Formula & Symmetry & Case & Functional & Remark & Result \\
\hline
ferroelectric orthorhombic HfO$_2$ & - & C–C complex (C$_{O}$–C$_{O}$), charge +1, spin 1/2, on the O site with 4 Hf at a mean 2.18 Å and the O site with 4 Hf at a mean 2.18 Å, about C1 symmetry, nucleus: Hf with 5 O at 2.03 to 2.22 Å and 2 C at 2.23 to 2.26 Å, 2.23 Å from the atom with the most spin & hybrid DFT (HSE06) & the electron may be partly the host's own & integrated spin magnetization in the atom's Voronoi volume 0.121 electrons; net p-electron spin within the atom's projector augmented-wave sphere 0.005 electrons; integrated d spin density inside the atomic PAW sphere 0.108 electrons \\
w-AlN & - & C–Ti complex (C$_{N}$–Ti$_{Al}$), charge -1, spin 1/2, about Cs symmetry, nucleus: Al with 4 N at 1.85 to 1.91 Å, 3.14 Å from the atom with the most spin, mean of 2 alike & PBEsol on HSE06 geometries & - & aluminum-27 nuclear quadrupole coupling eQV_zz/h -3.56 MHz; integrated spin magnetization in the atom's Voronoi volume 0.017 electrons \\
Mn-substituted wurtzite ZnO (25% cation-site substitution) & - & cell and ions relaxed to zero stress, single Zn$_{36}$Mn$_{12}$O$_{48}$ SQS cell & HSE06 on r2SCAN+rVV10 geometries & this method missed its lab check; an electronic state is unsure; a structure has almost no gap, so the k-mesh may be too coarse & calculated energy band gap (counting any defect levels) 1.2 eV \\
rutile SnO$_2$ & P4$_2$/mnm & substitutional P impurity at the O site, q = +3, P displaced from the lattice site on relaxation, similar to a vacancy–interstitial complex & r2SCAN + T-matrix & not checked against measurements; the defect's scattering is probably a little low; a charged defect's resonance can depend on the cell's size & ν$_{res}$, lowest resonant scattering frequency of phonons, sharp or broad, from phase shifts 2.1 THz \\
bond scission of adsorbed Ni(CH$_2$CHCH$_2$)$_2$ that gives Ni(CH$_2$CHCH$_2$)* and CH$_2$CHCH$_2$* on the Al-terminated (10-11) surface of Ni$_2$Al$_3$ & - & - & rev-vdW-DF2 & - & nickel-carbon distance in the activated complex (bond being broken) 2.78 Å; abs(ν$_{imag}$) at the TS, rigid slab 66 cm⁻¹; Bader charge on the adsorbate in the transition state (net) -2.70 e; ZPE difference between transition state and initial state 0.00 eV \\
gaseous AsH(NEt2)2 & - & name: bis(diethylamino)arsine & ωB97M-V//ωB97X-D3(BJ) & - & N 2p character of the orbital vacated on vertical ionization 78 %; H 1s character of the orbital vacated on vertical ionization 11 %; C 2p character of the orbital vacated on vertical ionization 9 %; root-mean-square (RMS) radius of the orbital from which the electron is removed in vertical ionization 2.1 Å \\
Pt(111)/Pca2_1-Hf$_{0.5}$Zr$_{0.5}$O$_2$(111)/Pt(111) junction in short circuit & - & 6 cation planes thick, ordered alloy, fcc Pt strained to fit the film, abrupt single-domain model, polarization counted from cubic fluorite, with 1/2 O added for each outermost cation at its top interface, polarized away from the top interface, at the interface that the polarization points away from & r2SCAN+rVV10 & not checked against measurements; an electrode reconstructed & areal density of O(film)–Pt(electrode) contacts 15.5 per nm²; minimum distance between O in the film and Pt in the electrode 2.01 Å; mean contact distance d(O_film–Pt_electrode) 2.05 Å; areal density of Hf(film)–Pt(electrode) contacts 8.8 per nm²; minimum distance between Hf in the film and Pt in the electrode 3.36 Å; mean contact distance d(Hf_film–Pt_electrode) 3.47 Å \\
wurtzite Al0.67Sc0.33N with Ca on 4.17% of the cation sites and Ti on 4.17% of the cation sites & - & stress-free, one quasi-random Al28Sc16Ti2Ca2N48 cell, lowest unconstrained path found for polarization reversal in 48 formula units & r2SCAN+rVV10 & not checked against measurements; its saddle is one of uniform reversal & ferroelectric switching barrier 54.2 meV per formula unit \\
amorphous oxide with a metal composition of In:Ga:Zn = 2:1:3 & - & O atom (bonded to 4 Zn; 3.33 Å from the defect) at an O vacancy (charge +2; the missing O was bonded to 1 Ga and 3 Zn; nearest metals Zn at 2.3 Å, Zn at 2.4 Å, Zn at 2.6 Å, Ga at 3.0 Å and Zn at 3.4 Å) & DFT (r2SCAN) & not checked against measurements; a learned potential made the glass; without the cell's charged background, about 0.2 eV higher per unit of positive charge; with the core hole its sign may differ & initial-state contribution to the O 1s binding energy shift from the average over O atoms in the defect-free film 0.21 eV; O 1s binding energy shift in the initial-state approximation, relative to the same atom without the defect 0.12 eV \\
rock-salt CaO supercell with 4 of its 16 Ca atoms replaced by Sr & - & one quasi-random cell, stress-free, space group Fmm2, pseudocubic axes a ≤ b ≤ c & r2SCAN+rVV10 & not checked against measurements; includes local shifts around the defects & average a-axis polar displacement of calcium atoms 0.000 Å; average polar shift of Ca in the b direction 0.000 Å; average c-axis polar displacement of calcium atoms 0.000 Å; ionic polarization P$_{ion}$ (nominal charges) 0.0 μC cm⁻² \\
ionization equilibrium [Ru(HSO$_4$)(H$_2$O)$_5$]⁺ ⇌ H⁺ + [Ru(SO$_4$)(H$_2$O)$_5$] in aqueous media & - & ligand, in any protonation state: sulfate & ωB97M-V/SMD//B3LYP-D4 with 12 explicit outer waters & this method missed its lab check; the method's mean absolute error on like measurements is 1.6 log units & pKa value at 25 °C -0.5; standard Gibbs energy of reaction (Δ$_r$G°) at 25 °C -2.8 kJ/mol \\
non-crystalline Ga$_2$O$_3$ & - & O atom (bonded to 3 Ga; 1.86 Å from the defect) at interstitial H (charge -1; as a hydroxyl; nearest metals Ga at 2.5 Å, Ga at 2.5 Å, Ga at 2.7 Å, Ga at 2.9 Å and Ga at 3.1 Å) & LAK on r2SCAN geometries & such values missed their lab check; a learned potential made the glass; metals trap two of the electrons; the sign means little, as η is near 1 & nuclear quadrupole coupling constant C_Q of ¹⁷O 2.16 MHz \\
single Co adatom on the Cu_0.75Ni_0.25 top layer of Cu(111) & - & - & r2SCAN+rVV10 & this method missed its lab check on metal adatoms; the added element's arrangement is assumed & atomic adsorption energy with respect to the isolated atom (negative means binding) -3.365 eV \\
F at the symmetric (11-23)[1-100] tilt GB in Ru (hcp) & - & solute in place of Ru, solute density per area 1.21 nm⁻² & DFT (r2SCAN) & - & minimum F-Ru distance 2.17 Å; q$_{Bader}$(F solute) -0.71 e; expansion normal to the boundary relative to the clean boundary -0.01 Å \\
V_O with added H near the a-HfO$_2$/a-Al$_2$O$_3$ interface & - & 0.9 Å into the a-HfO$_2$ from interface 1 & DFT (r2SCAN) & one site in one model; its depth differs with its charge; not checked against measurements & E$_b$(H) referenced to H interstitial 5.8 Å inside a-HfO$_2$, bound > 0, E$_F$ = E$_C$ of a-HfO$_2$ 0.66 eV \\
elementary step CH$_3$CCC* → CH$_2$CCC* + H* at the Co/Si-terminated (110) surface of CoSi$_2$ & - & - & harmonic transition-state theory on rev-vdW-DF2 & this method missed its lab check on barriers & log10(k$_1$/s⁻¹), forward step, T = 200 °C 6.9; log10(k$_1$/s⁻¹), forward step, T = 300 °C 7.9; log10(k$_1$/s⁻¹), forward step, T = 400 °C 8.6; 300 °C reverse rate constant per site at unit coverages, log10(k/s⁻¹) 10.4 \\
Ta at the Σ9 (114)[1-10] symmetric tilt grain boundary in fcc Rh & - & substituting for Rh, 3.26 solute atoms per nm² & PBEsol + Landauer transport & the same calculation in r2SCAN missed its lab check on pure metals' clean boundaries; may not be converged & solute-induced increase in specific grain boundary resistance 0.14 fΩ m²; area-specific resistance 0.559 fΩ m²; electron reflection coefficient R (mean) 56.9 %; Landauer conductance per unit area 1.017 ×10¹⁵ S/m² \\
RuTi & Pm-3m & vacancy-assisted Rh migration, at a Ru lattice site with a paired Ru vacancy, rich limits bounded by the pure elements or by spontaneously forming vacancies, no competing compounds included & optB86b-vdW on r2SCAN geometries & the same calculation in r2SCAN missed its lab check; an upper bound; diffusion in real samples may be far faster & E$_a$ for diffusion, equilibrium c$_v$, Ru-rich 6.65 eV; E$_a$ for diffusion, equilibrium c$_v$, Ti-rich 5.12 eV \\
HCHO(ads) → CH$_2$(ads) + O(ads) on C54-TiSi$_2$(131) (Si/Ti termination, a < b < c) & - & - & harmonic transition-state theory on r2SCAN+rVV10//rev-vdW-DF2 & the same calculation in rev-vdW-DF2 missed its lab check on barriers & log10(k$_1$/s⁻¹), forward step, T = 200 °C 4.5; log10(k$_1$/s⁻¹), forward step, T = 300 °C 6.0; log10(k$_1$/s⁻¹), forward step, T = 400 °C 7.1; 300 °C reverse rate constant per site at unit coverages, log10(k/s⁻¹) -9.9; log₁₀ of the surface reaction probability per collision from the gas phase at 300 °C 0.0 \\
Al(N(CH3)2)2(iPr-amd) adsorbed on Al/Cu-terminated θ-CuAl2(101) & - & iPr-amd: N,N'-diisopropylacetamidinate & detailed balance with unit sticking on r2SCAN+rVV10//rev-vdW-DF2 & the same calculation in rev-vdW-DF2 missed its lab check on binding energies & log10 of the rate constant for desorption in s⁻¹ at 200 °C -0.8; log10 of the rate constant for desorption in s⁻¹ at 300 °C 3.2; log10 of the rate constant for desorption in s⁻¹ at 400 °C 5.9 \\
Si$_2$Cl$_6$* → 2 SiCl$_3$* step on the Si-terminated Mo$_3$Si(110) surface at a precoverage of 3.0 N(CH$_3$)$_2$ per nm² & - & surface cell area 1.35 nm² & optB88-vdW//rev-vdW-DF2 & the same calculation in rev-vdW-DF2 missed its lab check on clean surfaces' barriers; the layer rearranges into a higher form than its reference, and a lower one may exist; no saddle was found on the path & energy of the highest point on the proposed path relative to the adsorbed reactant 1.02 eV; top of the proposed energy profile, with the gas-phase reactant as the zero of energy 0.37 eV \\
amorphous InGaZnO4 of low density (5.24 g/cm³) & - & O atom (neighbours Zn at 1.87 Å (which has 4 O), In at 2.00 Å (4 O), In at 2.16 Å (6 O)), defect-free, quenched sample 7, 1 eV broadening, energy scale calibrated to ZnO's measured peak & r2SCAN with a full core hole & such values missed their lab check; a learned potential made the glass & O K-edge absorption threshold (taken at a cross-section of 0.25 Mb) 530.80 eV; O K-edge absorption centroid position in the 528–548 eV window 538.52 eV; location of the 1st of 4 maxima in the O K-edge absorption cross-section 531.7 eV; photon energy of O K-edge absorption peak 2 of 4 534.9 eV; O K-edge absorption peak energy (3rd of 4 peaks) 538.4 eV; photon energy of the 4th of 4 absorption maxima at the oxygen K edge 545.5 eV \\
Be & P63/mmc & in tension along [2-1-10], other stresses relaxed & DFT (r2SCAN) & - & relative change in volume ΔV/V$_0$ under 13.8% tensile strain 7.8 %; relative change in volume ΔV/V$_0$ under 14.4% tensile strain 7.7 % \\
Na_Ru in a-Ru$_{50}$Ti$_{50}$ & - & averaged over sites & RPBE on r2SCAN geometries & not checked against measurements; a learned potential made the glass; some hops end in hardly any well; only 1 site gave a value; sites were chosen for an easy hop of the host's atom & E$_m$ into a neighbouring V_Ru 0.07 eV \\
4H-SiC & - & substitutional vanadium impurity at the Si site complexed with a Si-site vacancy, 4H polytype, charge -1, spin 1, on the hexagonal site of Si and the quasi-cubic site of Si, about Cs symmetry, nucleus: Si with 4 C at 1.83 to 1.90 Å, 3.7 Å from the atom with the most spin, mean of 2 alike & r2SCAN on HSE06 geometries & the isotropic part lacks core polarization & ²⁹Si Fermi contact term 11.7 MHz; anisotropic ²⁹Si hyperfine constant b (A∥ = a + 2b) 0.07 MHz \\
Ta(110) with a terrace Cl density of 0.8 per nm² & - & etch step *TaCl + *Cl → TaCl2(g) (the Ta is an adatom, and takes Cl from the terrace), 1.23 nm² surface cell & r2SCAN+rVV10 & the open-shell product is less sure & ZPVE correction to the reaction energy to the isolated products -0.04 eV \\
Al(dmap)(CH3)2 adsorbed on Al/Cu-terminated η2-CuAl(001) (axes b < c < a) & - & dmap: 1-dimethylamino-2-propoxide & rev-vdW-DF2 & this method missed its lab check & adsorption energy, with more negative values meaning stronger binding -1.91 eV; formation energy with Al(s), CH$_4$(g), H$_2$O(g), NH$_3$(g) and H$_2$(g) as reference species 2.31 eV \\
reaction Mo((CH3)3CN)2(N(CH3)2)2* → Mo((CH3)3CN)(N(CH3)2)2* + (CH3)3CN* on Si-terminated tetragonal MoSi2(112) precovered with 4.8 CH3 per nm² & - & surface cell area 1.65 nm² & harmonic transition-state theory on RPBE//rev-vdW-DF2 & the surface itself rearranges; the layer rearranges into a higher form than its reference, and a lower one may exist; getting through the layer probably has a higher barrier; no saddle, and the path may rise further; may be too fast, as any rise to the separated fragments isn't counted & log10 of the reactive uptake coefficient at 300 °C, excluding site blocking by the layer -88.6 \\
a shorted capacitor of polar (Pca21) Hf0.5Zr0.5O2 (111) between Ir(111) electrodes & - & 6 cation planes thick, ordered alloy, fcc Ir strained to fit the film, abrupt single-domain model, polarization counted from cubic fluorite, with 1 O removed for each outermost cation at its top interface & PBEsol with a finer k-mesh on r2SCAN+rVV10 geometries & not checked against measurements & E$_{up}$ − E$_{down}$ per unit area 0.46 J/m2 \\
clean, OH-free siloxane surface of α-quartz SiO$_2$(0001) & - & reaction SiH(NMe2)3 → SiH(NMe2)2* + NMe2* (dissociative adsorption), 1.44 nm² supercell & r2SCAN+rVV10 & another bond may react more easily; may be largely strain & length of the new silicon–oxygen bond in the reaction product 1.67 Å; length of the new nitrogen–silicon bond in the reaction product 1.71 Å \\
monoclinic ZrO2(010) between TiN(001) electrodes & - & Zr atom (bonded to 4 O at 1.92 to 2.10 Å, 1 Cl at 2.61 Å and 1 N at 2.87 Å; bonded to the added Cl; 2.8 Å into the monoclinic ZrO2(010) from the electrode's outer plane) at Cl on O's site (2.3 Å into the monoclinic ZrO2(010) from the electrode's outer plane) in a stack & r2SCAN ΔSCF & atoms' shifts narrowly missed their lab check; one small model of the interface; the stack has a lower, rebuilt form; includes a wider rearrangement of the stack; the stack's own moments are left out; a final state screened by an electron from the metal, up to 1 eV under the poorly screened one; the oxide's binding energies are probably too high & Zr 3d binding-energy shift from gaseous ZrF$_4$ (Fermi-level reference for the solid, vacuum-level reference for the gas) -9.29 eV \\
Si_Ni in a-Ni$_{55}$W$_{45}$ & - & averaged over sites & RPBE on r2SCAN geometries & not checked against measurements; a learned potential made the glass & ΔE$_{sub}$, reference: bulk Si, bulk Ni -1.00 eV \\